Simulation summary

Crystal & Symmetry & Method & Volume [Å³/atom] \\
\hline
Ca$_2$LaY & P4mm, #99 & rMS-RPBEl & 40.3 \\
AlO$_6$Sc$_2$Y & R3, #146 & PBEsol & 12.3 \\